Computed values

Formula; Space group; System; Method; Result
ordered Hg0.75Zn0.25S; P-43m; La_Hg, in the growth that favours it most; r²SCAN+rVV10 with HSE06 band edges; "formation energy at the VBM for charge state +1 0.36 eV; formation energy at the VBM for charge state 0 1.40 eV"
(100)-oriented Zn4P6N12Te surface; I-43m; terminated by a half-occupied layer of P, with 2 Zn beneath, from the bulk band edges; DFT (r2SCAN); electron affinity χ 1.53 eV
zinc-blende aluminum arsenide; -; interstitial Cr (Cr_i) diffusion, singly positive, unpaired electrons: 5; RPA+ on r²SCAN's orbitals; three-dimensional diffusion barrier 0.75 eV
TiO2-II; Pbcn; Ti vacancy; r²SCAN with HSE06 band edges; "N_unpaired (q = +2) 0.00; N_unpaired (q = +1) 1; N_unpaired (q = -4) 0.00"